Simulation summary

ScZrBi(100) surface (P4/nmm), 10.6 Å thick
functional: SCAN+rVV10
D(E) averaged from about 0.2 eV below to about 0.2 eV above EF: 1.044 states/eV per atom

Au5In2Sb2 (P-3m1)
functional: r²SCAN+rVV10
D(E) averaged from about 0.2 eV below to about 0.2 eV above EF: 0.407 states/eV per atom

ScGe (Pnma), (001) surface, 10.8 Å film
functional: DFT-PBEsol
D(E) averaged from about 0.2 eV below to about 0.2 eV above EF: 0.765 states/eV per atom

ZnSn4 (Ccce)
functional: WC
remark: doubtful
D(E) averaged from about 0.2 eV below to about 0.2 eV above EF: 0.397 states/eV per atom

MgIrGe (P-62m), (10-10) surface, 17.1 Å film
functional: DFT-PBEsol
D(E) averaged from about 0.2 eV below to about 0.2 eV above EF: 0.448 states/eV per atom

BaAu6Ge (R-3m), (10-10) surface, 9.8 Å film
functional: hybrid DFT (HSE06)
D(E) averaged from about 0.2 eV below to about 0.2 eV above EF: 0.229 states/eV per atom

MgHfZrPd (P4mm), (110) surface, 13.8 Å film
functional: MGGAC
D(E) averaged from about 0.2 eV below to about 0.2 eV above EF: 0.727 states/eV per atom

PdAuBi4(010) surface (P21/c), 10.2 Å thick
functional: hybrid DFT (HSE06)
D(E) averaged from about 0.2 eV below to about 0.2 eV above EF: 0.350 states/eV per atom